{"formula": "CaCu2As2", "sg": "P4/nmm", "xc": "HSE06", "calculated bandgap [eV]": 0.0}
{"formula": "Rb2CaBr4", "sg": "C2/m", "xc": "r2SCAN", "calculated bandgap [eV]": 4.9}
{"formula": "YWN3", "sg": "Ama2", "case": "(1 0 0)-oriented surface, 3.7 Å slab", "xc": "HSEsol", "calculated bandgap [eV]": 2.3}
{"formula": "ordered Hf0.8Ti0.2Zn", "sg": "P4/mmm", "case": "(1 0 1)-oriented surface, 6.3 Å slab", "xc": "PBEsol", "calculated bandgap [eV]": 0.0}
{"formula": "Au4CuGa", "sg": "Cmmm", "case": "(1 0 0)-oriented surface, 8.3 Å slab", "xc": "r²SCAN+rVV10", "calculated bandgap [eV]": 0.0}
{"formula": "Hf3SnS8", "sg": "P2/m", "case": "two-dimensional structure, layer number N = 1", "xc": "rev-vdW-DF2", "calculated bandgap [eV]": 0.9}
{"formula": "HfN", "case": "(11-20)-oriented slab, thickness t ≈ 8 Å", "xc": "HSE12", "calculated bandgap [eV]": 0.0}
{"formula": "CaCu2Zn2", "sg": "I4/mmm", "case": "(1 0 0)-oriented surface, 6.2 Å slab", "xc": "PBEsol", "calculated bandgap [eV]": 0.0}
{"formula": "InGaNAs", "sg": "Pmc2_1", "case": "(1 1 0)-oriented surface, 6.6 Å slab", "xc": "r²SCAN+D4", "calculated bandgap [eV]": 1.2}
{"formula": "Sr5Mg", "sg": "P-62m", "xc": "BLYP", "calculated bandgap [eV]": 0.0}
{"formula": "ordered YP0.8Sb0.2", "sg": "R-3m", "xc": "HSE06", "calculated bandgap [eV]": 0.0}
{"formula": "Ni2Cu5", "sg": "Immm", "xc": "PBEsol", "calculated bandgap [eV]": 0.0}